## monoclinic CoPtSe4 [P2/m, No. 10], [010] axis strained uniaxially by +3%
r²SCAN+rVV10 results
remark: without LO-TO splitting
maximum zone-center phonon frequency (no LO-TO splitting): 281 cm-1

## trigonal CaScAg2Pb2 [P-3m1, No. 164]
DFT (r2SCAN) results
density ρ: 8.092 g/cm³
mean NN distance: 2.939 angstrom
unit-cell edge length a: 4.771 angstrom
unit-cell parameter c: 7.445 angstrom
average distance from the Ag site to its 7 nearest neighbors: 2.939 angstrom